DFT results

Al0.75Sc0.25N, layered hexagonal, buckling suppressed by constraint, La dopant on 16.7% of cation sites, in-plane lattice fixed to that of wurtzite (0001) at +3% biaxial strain, one Al28Sc12La8N48 special quasirandom structure by r2SCAN meta-GGA (remark: the same calculation in HSE06 missed its lab check) → computed bandgap energy (counting any defect levels) 1.62 eV
(Zn, Si)-codoped w-AlN with Zn on 12.5% and Si on 12.5% of cation sites, no applied stress, one SQS realization with cell contents Al36Zn6Si6N48 by DFT-LDA (remark: the same calculation in HSE06 missed its lab check) → computed bandgap energy (counting any defect levels) 2.84 eV
4-layer WS2 with mixed 3R/2H stacking (AbA BcB CbC AcA), bottom-up stacking notation, uppercase anions by r2SCAN+rVV10 (remark: not checked against measurements) → computed bandgap energy 1.30 eV
O-deficient t-Hf0.5Zr0.5O2 (P42/nmc) with 3.12% of O sites vacant and uncompensated, film constrained in plane to the (111) net of the polar phase, biaxially strained by -2%, own lowest-energy orientation, alloy modeled by one Hf16Zr16O62 SQS by HSE06 on r2SCAN+rVV10 geometries (remark: not checked against measurements; the tetragonal cell is distorted, and is tetragonal only on average; the atoms moved further after the cell was relaxed, which leaves some stress) → computed bandgap energy (counting any defect levels) 1.87 eV
non-polar orthorhombic HfO2 (space group Pbcn) co-doped with 6.25 cat.% Gd and 6.25 cat.% Ta, no applied stress, one SQS realization with cell contents Hf28Gd2Ta2O64 by HSE06 on r2SCAN+rVV10 geometries (remark: not checked against measurements; 4f levels left out) → computed bandgap energy (counting any defect levels) 5.89 eV
GaN, layered hexagonal, buckling suppressed by constraint, Lu dopant on 8.33% of cation sites, no applied stress, one SQS realization with cell contents Ga44Lu4N48 by HSE06 on r2SCAN+rVV10 geometries (remark: this method missed its lab check) → computed bandgap energy (counting any defect levels) 2.61 eV
sphalerite-type AlN with Yb occupying 4.17% of the cation sublattice, no applied stress, one SQS realization with cell contents Al46Yb2N48 by HSE06 on r2SCAN+rVV10 geometries (remark: this method missed its lab check; 4f levels left out) → computed bandgap energy (counting any defect levels) 4.45 eV
tetragonal (P42/nmc) ZrO2 with Pb on 6.25% of the cation sites and compensating vacancies on 3.12% of the O sites, stress-free, one quasi-random Zr30Pb2O62 cell by HSE06 on r2SCAN+rVV10 geometries (remark: not checked against measurements) → computed bandgap energy (counting any defect levels) 4.73 eV
Si-doped rutile TiO2 (1 Si replacing Ti in 16 formula units), stress-free, space group Fmmm by HSE06 on r2SCAN+rVV10 geometries (remark: not checked against measurements) → computed bandgap energy 3.32 eV
Zn/Ta co-doped zinc-blende AlN (16.7% Zn and 8.33% Ta, as fractions of cation sites), no applied stress, one SQS realization with cell contents Al36Zn8Ta4N48 by HSE06 on r2SCAN+rVV10 geometries (remark: this method missed its lab check) → computed bandgap energy (counting any defect levels) 1.58 eV
Y-doped wurtzite Al0.75Sc0.25N with Y on 8.33% of cation sites, (0001) film, -1% biaxial strain, one Al32Sc12Y4N48 SQS by HSE06 on r2SCAN+rVV10 geometries (remark: this method missed its lab check) → computed bandgap energy (counting any defect levels) 4.58 eV
polar orthorhombic (Pca21) ZrO2 with Sr on 3.12% of the cation sites and compensating vacancies on 1.56% of the O sites, (001) film at 0% biaxial strain, one quasi-random Zr31SrO63 cell by r2SCAN meta-GGA (remark: not checked against measurements) → computed bandgap energy (counting any defect levels) 4.00 eV
tetragonal ZrO2:Ti (P42/nmc, Ti at 3.12% of cations), no applied stress, one SQS realization with cell contents Zr31TiO64 by r2SCAN meta-GGA (remark: not checked against measurements) → computed bandgap energy (counting any defect levels) 3.91 eV
m-phase (P21/c) ZrO2 containing 12.5 at.% Y on a cation basis and compensating V_O on 3.12% of the O sites, with Y successively filling adjacent cation planes parallel to (001) of the polar phase, supercell of Zr28Y4O62, σij = 0 for all components by HSE06 on r2SCAN+rVV10 geometries (remark: not checked against measurements) → computed bandgap energy (counting any defect levels) 5.09 eV
Y-doped tetragonal (P42/nmc) Hf0.5Zr0.5O2 with Y on 6.25% of cation sites and compensating vacancies on 1.56% of O sites, film constrained in plane to the (001) net of the polar phase, biaxially strained by -2%, own lowest-energy orientation, alloy modeled by one Hf15Zr15Y2O63 SQS by r2SCAN+rVV10 (remark: not checked against measurements) → computed bandgap energy (counting any defect levels) 4.53 eV
orthorhombic yttrium orthoaluminate by HSE06 on r2SCAN+rVV10 geometries → computed bandgap energy 7.38 eV